First-principles data

Within r²SCAN, interstitial O near the a-Al2O3/a-InGaZnO4 interface (d = 1.5 Å from interface 1 into a-InGaZnO4, bonding: 1 O (q = +2), 1 Al + 1 Ga (q = -2)) (remark: one site in one model; includes a wider rearrangement of the stack; the defect moves or rebonds away from this site; not converged with the cell's size; its depth differs with its charge; the same calculation in HSE06 missed its lab check) is found to have an effective U for charge state -1 of -2.20 eV. a near-interface carbon interstitial in SiO2/4H-SiC(1-100) (0.9 Å into the 4H-SiC from interface 1, bonded to 3 C at charge +2, bonded to 3 C + 1 Si at charge -4) was studied in HSE (remark: one site in one model; includes a wider rearrangement of the stack; the defect moves or rebonds away from this site; this method missed its lab check), where its effective U for charge state +1 equals 1.04 eV and its effective U for charge state 0 equals 1.35 eV. Within DD-PBE0, nitrogen substituting for oxygen in amorphous indium gallium oxide with In:Ga = 1:2 (threefold O site in the pristine host, with Ga at 1.83 Å and In at 2.06 and 2.15 Å) (remark: a learned potential made the glass; not checked against measurements, and a related check on crystals missed; a single hole may be bound too weakly; one site in one model) is found to have an effective correlation energy U of -1.05 eV. Within r²SCAN, interstitial H near the interface of Si0.75Ge0.25 strained to Si(001) (4.1 Å into Si from interface 1, 2 Si bonds at q = +1, 1 Si bonds at q = -1) (remark: one site in one model; its depth differs with its charge; the same calculation in HSE06 missed its lab check) is found to have an effective U for charge state 0 of -0.09 eV. N on O's site in amorphous In-Ga-Zn oxide (In:Ga:Zn = 10:1:1) (at an O site originally bonded to Ga at 1.87 Å, In at 2.19 Å, In at 2.31 Å) was studied in r²SCAN (remark: a learned potential made the glass; not checked against measurements, and a related check on crystals missed; a single hole may be bound too weakly; one site in one model; in a larger cell the conduction band may take its electrons), where its effective correlation energy U equals 0.97 eV. an N vacancy near the interface of Si3N4 on the polar faces of Al0.25Ga0.75N (1.4 Å into the amorphous Si3N4 from interface 2, the N face, (000-1), of Al0.25Ga0.75N against Si3N4, at a site bonded to 3 Si) was studied in HISS (remark: one site in one model; not converged with the cell's size; the same calculation in HSE06 missed its lab check), where its effective U for charge state 0 equals -1.08 eV. Within r²SCAN, O interstitial defect in amorphous InGaZnO4, cooling rate = 270 K/ps (at a site where it rests at charge 0 as a peroxide ion, with O bonded to Ga at 1.98 Å, Ga at 2.12 Å, and O bonded to In at 2.09 Å, In at 2.22 Å) (remark: a learned potential made the glass; not checked against measurements, and a related check on crystals missed; a single hole may be bound too weakly; one site in one model; a lower form of another sort isn't counted; the holes would rather be in the valence band) is found to have an effective correlation energy U of -0.58 eV. Within r²SCAN, an interfacial Ge dangling bond (Si₂Ge back-bonds) at SiO2 on unstrained Si0.25Ge0.75(001) (distance from interface 1 into the Si0.25Ge0.75: 1.4 Å) (remark: one site in one model; the same calculation in HSE06 failed its lab check on Si and SiC) is found to have an effective U for charge state 0 of 0.57 eV. Within r²SCAN, nitrogen substituting for oxygen in amorphous gallium zinc oxide with Ga:Zn = 1:5 (4-fold O site, pre-defect Zn–O distances 1.89/1.94/1.96/2.19 Å) (remark: a learned potential made the glass; not checked against measurements, and a related check on crystals missed; a single hole may be bound too weakly; one site in one model) is found to have an effective correlation energy U of 0.37 eV. Within r²SCAN, a Ga vacancy near the interface of Al2O3 on GaN(0001) (1.6 Å into the GaN from interface 2 (N-face (000-1) GaN against Al2O3), site bonded to 4 N) (remark: one site in one model; the defect moves or rebonds away from this site; the same calculation in HSE06 missed its lab check) is found to have an effective U for charge state +2 of 0.62 eV, an effective U for charge state +1 of -0.66 eV and an effective U for charge state 0 of 0.48 eV. O vacancy in the vicinity of the a-InGa3Zn2O8/a-HfO2 interface (at a depth of 6.3 Å in amorphous InGa3Zn2O8 from interface 2, with 3 Ga and 1 Zn nearest neighbors) was studied in HISS (remark: one site in one model; a nearby site is lower; a lower state of another sort isn't counted; a lower structure may be missing; the same calculation in HSE06 missed its lab check), where its effective U for charge state +1 equals -1.10 eV. Within HSE06 (relaxed in HSE06), (O2)_i in a-InZnO (In:Zn = 1:2) (mean over sites beside voids) (remark: a learned potential made the glass; not checked against measurements, and a related check on crystals missed) is found to have an effective correlation energy U of 0.40 eV. Within TASK, a missing germanium atom near the interface of pseudomorphic Si0.5Ge0.5 on Si(001) (d_int = 3.5 Å in Si0.5Ge0.5 (interface #1), 1NN shell: 2 Ge, 2 Si) (remark: one site in one model; a nearby site is lower; a lower state of another sort isn't counted; the same calculation in HSE06 missed its lab check) is found to have an effective U for charge state -1 of 0.04 eV. self-trapped holes (a peroxide at charge +2) in amorphous In-Zn oxide (In:Zn = 1:3) (on atoms within a few Å of an O site at the top of the valence band, originally bonded to Zn at 1.93 Å, Zn at 2.03 Å, In at 2.09 Å) was studied in HSE06 (relaxed in HSE06) (remark: a learned potential made the glass; not checked against measurements, and a related check on crystals missed; one site in one model), where its effective correlation energy U equals -0.48 eV. Within HISS, Si DB with Si_2O backbonding near the HfO2/Si(001) interface (0.6 Å into the silicon from its lower (001) interface with HfO2 (interface 2)) (remark: one site in one model; the same calculation in HSE06 failed its lab check) is found to have an effective U for charge state 0 of 0.87 eV. Within r²SCAN, amorphous indium gallium oxide (In:Ga = 3:1 in atomic ratio) with interstitial oxygen (where the defect of charge 0 is a peroxide species, first O coordinated to Ga at 1.90 Å and In at 2.24 and 2.45 Å, second to In at 2.18 and 2.28 Å) (remark: a learned potential made the glass; not checked against measurements, and a related check on crystals missed; a single hole may be bound too weakly; one site in one model) is found to have an effective correlation energy U of -0.72 eV. Within HSE, nitrogen substituting for oxygen in amorphous indium zinc oxide with In:Zn = 2:1 (O site originally coordinated by three In atoms at 2.09, 2.09 and 2.12 Å) (remark: a learned potential made the glass; not checked against measurements, and a related check on crystals missed; a single hole may be bound too weakly; one site in one model; includes a lasting rearrangement of the glass) is found to have an effective correlation energy U of -0.24 eV. a-In2O3:O_i (site where the 0 charge state forms a peroxide anion, one O coordinated to three In at 2.23, 2.31 and 2.49 Å, the other to two In at 2.16 and 2.43 Å) was studied in HSE06 (relaxed in HSE06) (remark: a learned potential made the glass; not checked against measurements, and a related check on crystals missed; one site in one model), where its effective correlation energy U equals -0.67 eV. Within HSE, an O vacancy near the monoclinic-ZrO2(001)/amorphous-SiO2 interface (at a depth of 0.6 Å in amorphous SiO2 from interface 1, with 1 Si and 1 Zr nearest neighbors) (remark: one site in one model; this method missed its lab check) is found to have an effective U for charge state +1 of -0.51 eV, an effective U for charge state 0 of 1.03 eV and an effective U for charge state -1 of 0.63 eV. N_O in amorphous In-Ga-Zn-O (In:Ga:Zn = 2:1:2) (O site, original bond lengths 1.82 Å (Ga) and 2.17, 2.27, 2.31 Å (In)) was studied in HISS (remark: a learned potential made the glass; not checked against measurements, and a related check on crystals missed; a single hole may be bound too weakly; one site in one model), where its effective correlation energy U equals -0.25 eV. N on O's site in amorphous In-Ga-Zn oxide (In:Ga:Zn = 2:1:1) (mean over sites) was studied in HSE (remark: a learned potential made the glass; not checked against measurements, and a related check on crystals missed; a single hole may be bound too weakly), where its effective correlation energy U equals -0.09 eV. Within HISS, interstitial O near the a-SiO2/a-InGaZnO4 interface (depth of 1.6 Å in amorphous SiO2 from interface 2, 2 O neighbor(s) in charge state +2, 2 Si neighbor(s) in charge state -2) (remark: one site in one model; the defect moves or rebonds away from this site; not converged with the cell's size; its depth differs with its charge; the same calculation in HSE06 missed its lab check) is found to have an effective U for charge state 0 of 3.13 eV. an interstitial O2 molecule in amorphous In-Ga-Zn oxide (In:Ga:Zn = 4:1:1) (at a site beside a void where it rests at charge 0 as a triplet O2 molecule, with O bonded to Zn at 2.33 Å, and O bonded to no metal) was studied in HISS (remark: a learned potential made the glass; not checked against measurements, and a related check on crystals missed; one site in one model), where its effective correlation energy U equals -0.05 eV. Within r²SCAN, (O2)_i in a-InZnO (In:Zn = 1:5) (mean over sites beside voids) (remark: a learned potential made the glass; not checked against measurements, and a related check on crystals missed; the sites that gave a value needn't be typical) is found to have an effective correlation energy U of 0.59 eV.